Simulation summary

According to HSE06, rhombohedral BiAlO3 (+1.2% axial strain in the [11-20] direction) has an average strain perpendicular to the loading direction of -0.300 %.
According to r2SCAN+rVV10, C2H6Hg in P21/c has a calculated band gap of 4.5 eV.
According to r²SCAN, Mg4TaAg5 in P4/mmm has an average volume per atom of 18 Å3/atom.
At the rVV10 level, YBrClI in P-1 shows a directional harmonic mean hole mass ⟨1/mh*⟩⁻¹ of 3.667 mₑ.
At the r²SCAN level, In3Ga4Sb4As3 in R3m (+1.2% biaxial strain in the (0001) plane) shows a calculated band gap of 0.0 eV.
At the r²SCAN level, RuCoNi in P3m1 shows a minimum optical phonon frequency ω_min at the Γ point (imaginary modes negative) of 74.41 cm-1.
According to r2SCAN+D3(BJ), HfSnSe2Te2 in P3m1 has a density of 6.853 g/cm³, a mean distance to the closest neighbouring atom of 2.788 Å, an a-axis lattice constant of 3.908 Å, a c-axis lattice parameter of 26.03 Å and an average nearest-neighbor distance at the 6-coordinate Sn site of 2.819 Å.
At the r²SCAN level, V10FeCo in I4/mmm (remark: doubtful) shows a density of 6.723 g/cm³, a mean distance to the closest neighbouring atom of 2.548 Å, an a-axis lattice constant of 4.168 Å, a c-axis lattice parameter of 17.75 Å and a mean distance between the V site and its first-shell neighbors of 2.706 Å.